First-principles data

Compound  Symmetry  Functional  Cell volume per atom [A^3/atom]
Ni3Ag3Sn2  Pmm2  DFT-PBEsol  15